First-principles data

## ScHBrCl (P6_3mc)
G0W0 from r2SCAN results
calculated excess of the least direct gap over the band gap by G0W0, before the exciton: 0.09 eV

## GdZr4C3N2 (P4/nmm)
the learned potential PET-OMATPES, at its own relaxed structure and not DFT's results
volume in a learned potential, at its own relaxed structure: 13.30 Å³ per atom
formation energy in a learned potential, at its own relaxed structures: -1.365 eV per atom
energy above rivals in a learned potential, at its own relaxed structures: 35 meV per atom

## BaZnGa (P63/mmc)
DFT (r2SCAN) results
net magnetic moment: 0.00 μB per atom

## Th3RhIr2P3 (P63/mmc)
DFT (r2SCAN) results
calculated band gap: 0.00 eV

## ThCo4B (P6/mmm)
DFT (r2SCAN) results
remark: the magnetic order is undecided
largest atomic moment: 1.80 μB
magnetisation: 0.52 T
size of the spin polarisation at Fermi level: 55 %
lead of parallel spins over the best other order: 3 meV per magnetic atom

## Cs4CaCr3I12 (Im-3)
DFT (r2SCAN) results
calculated least direct gap: 0.64 eV

## LiBeSb (P6_3mc)
an optimally tuned hybrid (PBE-based, with a spin-orbit correction) results
calculated excess of the least direct gap over the band gap, by the optimally tuned hybrid: 0.40 eV

## Ca2FeSeCl4 (P-1)
r2SCAN+U+rVV10 results
density: 2.78 g/cm³

## Cs2NaInH6 (R-3m)
G0W0 from r2SCAN, before the exciton results
calculated band gap by G0W0, before the exciton: 3.67 eV

## CdTiTeO6 (P312)
DFT (r2SCAN) results
bulk modulus: 129 GPa

## CsCoCrCl6 (F-43m)
DFT (r2SCAN) results
formation energy: -1.39 eV per atom

## Ba2SiSe4 (P2_1/m)
r2SCAN+rVV10 results
density: 4.89 g/cm³
energy above competing phases: -83 meV/atom
cohesive energy: 4.59 eV/atom
experiment: density = 4.9 g/cm³ (monoclinic, calculated from X-ray cell)

## tetragonal perovskite PbTiO3
DFT (r2SCAN) results
density: 7.60 g/cm³
energy above competing phases: -27 meV/atom
cohesive energy: 5.75 eV/atom
experiment: density = 7.9 g/cm³ (single crystal)

## BaAu2O4 (I4_1/a)
DFT (r2SCAN) results
bulk modulus: 104 GPa

## KLi2TaS4 (Ama2)
r2SCAN+rVV10 results
net magnetic moment: 0.00 μB per atom

## KPt4Bi2 (R-3m)
r2SCAN+rVV10 results
net magnetic moment: 0.00 μB per atom